Computed values

## Cs2F6Ir in Fm-3m, cubic, (111) biaxial strain, ε∥ = +3%, ε⊥ = 0
r²SCAN results
mean nearest-neighbour (NN) spacing: 2.243 Å
shortest Cs nearest-neighbour distance: 3.232 Å
distance from cesium to the furthest atom in its first coordination sphere: 3.297 Å

## AsGa6P2Sb3 in P3m1, trigonal, (0001) in-plane biaxial strain of +2%
PET-MAD-S 1.6 (machine-learned potential) results
energy relative to the unstrained structure: 7.802 meV per atom
mean in-plane normal stress in the tension-positive convention: 2.440 GPa

## BaBr6Te in C2/m, monoclinic
WC results
ΔEf: -1.4 eV atom⁻¹

## ordered Mg0.6Cd0.2Hg0.2Se0.2Te0.8 in Cm, monoclinic
PBEsol results
Voigt–Reuss–Hill shear modulus: 12.69 GPa
polycrystalline Young's modulus (Hill): 34.37 GPa
Poisson's ratio (Voigt–Reuss–Hill average): 0.355
isotropic aggregate VP: 3.354 km s⁻¹
isotropic aggregate VS: 1.592 km s⁻¹